Computed values

Compound  Case  Functional  Remark  HOMO offset relative to the polar Pca2_1 film, with levels aligned at the anions [eV]  Conduction-band-minimum shift from the polar Pca21 film's value, anion-aligned [eV]
non-polar orthorhombic HfO2 (space group Pbcn) doped with 6.25 cat.% Gd and charge-balanced by oxygen vacancies on 1.56% of oxygen sites  epitaxially strained to the (111) plane of the polar phase at +2% biaxial strain, in its own lowest-energy orientation, single Hf30Gd2O63 SQS  HSE06 on r²SCAN+rVV10 geometries  not checked against measurements; 4f levels left out  -0.20  -0.09
antipolar orthorhombic (Pbca) HfO2 with Ce on 12.5% of the cation sites  clamped to the polar phase's (001) plane at -2% biaxial strain, in its own lowest orientation, one quasi-random Hf28Ce4O64 cell  HSE06 on r²SCAN+rVV10 geometries  not checked against measurements  -0.16  -0.17
o-ZrO2 (Pca2₁, polar)  epitaxially strained to the (011) plane of the polar phase at 0% biaxial strain, in its own lowest-energy orientation  HSE06 on r²SCAN+rVV10 geometries  not checked against measurements  0.00  0.00
La-doped polar orthorhombic HfO2 (Pca2₁) with La on 12.5% of cation sites and charge-compensating vacancies on 3.12% of O sites  epitaxially strained to the (111) plane of the polar phase at 0% biaxial strain, in its own lowest-energy orientation, single Hf28La4O62 SQS  HSE06 on r²SCAN+rVV10 geometries  not checked against measurements  0.00  -0.03
Be-doped tetragonal (P42/nmc) HfO2 with Be on 3.12% of cation sites and compensating vacancies on 1.56% of O sites  epitaxially strained to the (001) plane of the polar phase at -2% biaxial strain, in its own lowest-energy orientation, single Hf31BeO63 SQS  HSE06 on r²SCAN+rVV10 geometries  not checked against measurements; the tetragonal cell is distorted, and is tetragonal only on average  0.06  0.57
orthorhombic antipolar Hf0.5Zr0.5O2 (space group No. 61, Pbca) containing lanthanum on 12.5% of its cation sites and charge-balancing oxygen vacancies on 3.12% of its O sites  epitaxially strained to the (001) plane of the polar phase at +2% biaxial strain, in its own lowest-energy orientation, single Hf14Zr14La4O62 SQS  HSE06 on r²SCAN+rVV10 geometries  not checked against measurements; the polar phase is strongly distorted  -0.01  0.06